At the PET-MAD-S 1.6 (machine-learned potential) level, a Sc₂Ti₂Ge₂N(100) slab in No. 139 (t_film = 4.0 Å) shows a surface energy of 1.67 J/m2.
According to r2SCAN+D3(BJ), an Y₂Rh₂Zn(010) slab in No. 71 (t_film = 11.6 Å) has a surface energy of 1.80 J/m2.
At the hybrid DFT (HSE06) level, a Ti₂NbIn(001) slab in No. 63 (t_film = 4.7 Å) (remark: doubtful: it includes the strain energy of another functional's geometry) shows a surface energy of 1.78 J/m2.
According to DFT (r2SCAN), a HfRh₃Ge₂(101̄0) slab in No. 194 (t_film = 7.3 Å) has a surface energy of 1.93 J/m2.
According to DFT (PBEsol), a ZrAuIn(101̄0) slab in No. 189 (t_film = 6.2 Å) has a surface energy of 1.64 J/m2.
According to DFT (PBEsol), the (11-20) surface of SrCa3Cu4 in P3m1 (6.2 Å film) has a surface energy of 0.81 J/m2.
According to optPBE-vdW, a Zr₅NbC₆(010) slab in No. 12 (t_film = 14.7 Å) (remark: doubtful: it includes the strain energy of another functional's geometry) has a surface energy of 3.29 J/m2.
At the r2SCAN+SOC level, a Hf₂TiAl₃(101̄0) slab in No. 194 (t_film = 4.6 Å) (remark: doubtful: it includes the strain energy of another functional's geometry) shows a surface energy of 1.79 J/m2.
According to DFT (PBEsol), an Au₅In₂Sb₂(112̄0) slab in No. 164 (t_film = 8.2 Å) (remark: doubtful: the cells may differ in a second way, such as a distortion that only some of them made, so their differences needn't come from the stated change) has a surface energy of 0.57 J/m2.
At the PET-MAD-S 1.6 (machine-learned potential) level, a La₂Pt₆Zn(0001) slab in No. 164 (t_film = 18.2 Å) shows a surface energy of 1.03 J/m2.
According to DFT (PBEsol), a Ga₂Al₃O₈(110) slab in No. 12 (t_film = 14.5 Å) has a surface energy of 1.79 J/m2.
According to hybrid DFT (HSE06), the (10-10) surface of MgYRh in P-62m (12.5 Å film) (remark: doubtful: it includes the strain energy of another functional's geometry) has a surface energy of 1.15 J/m2.